DFT results

* HgBeSe2 in No. 122: r2SCAN+rVV10 shear modulus G 29 GPa, tensile modulus 76 GPa
* Y2BiO2 in I4/mmm: r2SCAN+rVV10 shear modulus G 38 GPa, tensile modulus 99 GPa
* InGa3O6 in No. 8: r2SCAN meta-GGA shear modulus G 66 GPa, tensile modulus 175 GPa
* ZnGaAsS in No. 160: r2SCAN meta-GGA shear modulus G 42 GPa, tensile modulus 106 GPa
* La2Ti2O7 in P21: r2SCAN meta-GGA shear modulus G 69 GPa, tensile modulus 179 GPa
* silver aluminum oxide in No. 194: r2SCAN+U+rVV10 shear modulus G 63 GPa, tensile modulus 170 GPa
* Co5B2P in I4/mcm: r2SCAN+rVV10 shear modulus G 85 GPa, tensile modulus 224 GPa
* ScPd6Cu in No. 225: r2SCAN meta-GGA shear modulus G 44 GPa, tensile modulus 120 GPa
* Li3YNi8 in No. 160: r2SCAN meta-GGA shear modulus G 61 GPa, tensile modulus 156 GPa
* Ag2HgGeSeS3 in No. 1: r2SCAN+rVV10 shear modulus G 15 GPa, tensile modulus 40 GPa
* Ba3La4O9 in R3: r2SCAN meta-GGA shear modulus G 31 GPa, tensile modulus 84 GPa
* K2CeMnO4 in No. 13: r2SCAN+U shear modulus G 37 GPa, tensile modulus 96 GPa
* RuIn2 in No. 123: r2SCAN meta-GGA shear modulus G 60 GPa, tensile modulus 154 GPa
* MgZr(BO3)2 in No. 148: r2SCAN meta-GGA shear modulus G 82 GPa, tensile modulus 209 GPa
* Pb7SnTe8 in No. 225: r2SCAN+rVV10 shear modulus G 28 GPa, tensile modulus 70 GPa
* CsK2Au3Sb2 in R-3m: r2SCAN+rVV10 shear modulus G 13 GPa, tensile modulus 32 GPa